{"formula": "SrMgSe2", "sg": "P4/mmm, No. 123", "xc": "DFT (PBEsol)", "remark": "doubtful: the cell and its end members may not have kept one structure", "MgSe–SrSe mixing energy (Fm-3m endmembers as reference) [meV/atom]": 151.8}